PBEsol gives a Ta(Zr) center (site 1 of 2) in zirconium cobalt boride ZrCo3B2 (No. 166) (1 out of 6) an average DOS within approximately ±0.4 eV of the Fermi level of 0.553 states/eV per atom. rMS-RPBEl gives Sb substituting for In (6-fold site) in In3Se4 (R-3m) (1 in 12) an average DOS within approximately ±0.4 eV of the Fermi level of 0.253 states/eV per atom. PBEsol predicts that a neutral V(C) center (site 3 of 3) in Zr2CN (No. 156) (cell size N_atoms = 36) has an average DOS within approximately ±0.4 eV of the Fermi level of 0.270 states/eV per atom. r2SCAN gives IrCo2Ni intermetallic (No. 119) an average DOS within approximately ±0.4 eV of the Fermi level of 0.780 states/eV per atom, a degree of spin polarisation around E_F of -43.21 % and a max. atomic spin moment m_s of 2.067 μ_B. PBEsol predicts that a Hf(Ti) center (site 2 of 2) in aluminum titanium carbide Al4Ti3C6 (No. 166) (1 out of 12) has an average DOS within approximately ±0.4 eV of the Fermi level of 0.173 states/eV per atom. r2SCAN gives Al4Zr4TeSe3 (I4mm) an average DOS within approximately ±0.4 eV of the Fermi level of 0.657 states/eV per atom and a mixing enthalpy with respect to P4/nmm AlZrTe and P4/nmm AlZrSe of 12.38 meV per atom. TM predicts that Sn4S3Se3Te2 (No. 6) has an average DOS within approximately ±0.4 eV of the Fermi level of 0.199 states/eV per atom. HSE06+D3(BJ) gives a neutral Se vacancy (site 4 of 8) in HfTaTi2Se8 (Cm) (36-atom cell) an average DOS within approximately ±0.4 eV of the Fermi level of 0.257 states/eV per atom.